DFT results

* BiInSe3, atomically thin sheet, +1.6% in-plane biaxial strain: r²SCAN lowest optical phonon frequency at Γ (imaginary shown as negative) 26.14 cm⁻¹
* FeCo2Ni (space group Pmm2): MEAM (force field) lowest optical phonon frequency at Γ (imaginary shown as negative) 123.3 cm⁻¹
* B1 cesium bromide, -4.5% biaxial strain in (001), no Poisson relaxation: MACE-MPA-0 (machine-learned potential) lowest optical phonon frequency at Γ (imaginary shown as negative) 69.79 cm⁻¹
* HfTaC2 (space group R-3m): GGA-PBEsol lowest optical phonon frequency at Γ (imaginary shown as negative) 128.2 cm⁻¹
* Co4Si4VZr (space group C2/m): PET-OMat-S (machine-learned potential) lowest optical phonon frequency at Γ (imaginary shown as negative) 98.33 cm⁻¹
* BN (space group Fmm2): LDA lowest optical phonon frequency at Γ (imaginary shown as negative) 754.9 cm⁻¹
* AgAuSn8 (space group C222): GGA-PBEsol lowest optical phonon frequency at Γ (imaginary shown as negative) 24.77 cm⁻¹
* GeHf2O8Si (space group Cmm2): GGA-PBEsol lowest optical phonon frequency at Γ (imaginary shown as negative) 67.27 cm⁻¹
* Ge6Pb2Si3Sn (space group P31m): PET-OMat-S (machine-learned potential) lowest optical phonon frequency at Γ (imaginary shown as negative) 42.41 cm⁻¹
* O5TaV (space group I4mm): PET-MAD-S 1.6 (machine-learned potential) lowest optical phonon frequency at Γ (imaginary shown as negative) -200.8 cm⁻¹
* VZn3 (space group Pm-3m), -3% biaxial strain in the (001) plane: GGA-PBE lowest optical phonon frequency at Γ (imaginary shown as negative) 150.0 cm⁻¹
* As2MgNa2Zn (space group P-4m2), (001) biaxial strain, ε = -1%: GGA-PBEsol lowest optical phonon frequency at Γ (imaginary shown as negative) 100.1 cm⁻¹
* IrSi (space group P213): GGA-PBE lowest optical phonon frequency at Γ (imaginary shown as negative) 114.9 cm⁻¹
* CdCl2 (space group R-3m), +3% shear strain between [0001] and [1-100]: MACE-MPA-0+D3(BJ) (machine-learned potential) lowest optical phonon frequency at Γ (imaginary shown as negative) 118.4 cm⁻¹
* TaVC2 (space group P-6m2): PET-OMat-S (machine-learned potential) lowest optical phonon frequency at Γ (imaginary shown as negative) 222.2 cm⁻¹
* ordered In0.5Ga1.5O3 (space group R3), -1.2% [0001] uniaxial strain: GGA-PBE lowest optical phonon frequency at Γ (imaginary shown as negative) 134.0 cm⁻¹
* Al2BiLa3O9 (space group P4/mmm): PET-OMat-S (machine-learned potential) lowest optical phonon frequency at Γ (imaginary shown as negative) -294.6 cm⁻¹
* ordered CdSe0.5S0.5 (space group P-4m2), -1% [100] uniaxial strain: Stillinger-Weber (force field) lowest optical phonon frequency at Γ (imaginary shown as negative) 117.8 cm⁻¹
* Pt5SiZn (space group P4/mmm): MACE-MPA-0 (machine-learned potential) lowest optical phonon frequency at Γ (imaginary shown as negative) 58.37 cm⁻¹
* chalcopyrite silver aluminum selenide, lattice fixed to that of AgGaSe2: r²SCAN lowest optical phonon frequency at Γ (imaginary shown as negative) 29.76 cm⁻¹
* GeSc2Te4 (space group I-4m2): MACE-MPA-0 (machine-learned potential) lowest optical phonon frequency at Γ (imaginary shown as negative) -43.00 cm⁻¹
* BaO6PbSn2 (space group P4/mmm): SevenNet-l3i5 (machine-learned potential) lowest optical phonon frequency at Γ (imaginary shown as negative) -81.17 cm⁻¹
* AlB3N4 (space group Pmm2), at 1.5 GPa: GFN1-xTB (tight binding) (remark: doubtful: it relaxed to a cell whose proportions differ from the given one's by over 8%) lowest optical phonon frequency at Γ (imaginary shown as negative) -325.4 cm⁻¹
* PbSeSnTe (space group R3m): GGA-PBE lowest optical phonon frequency at Γ (imaginary shown as negative) 21.38 cm⁻¹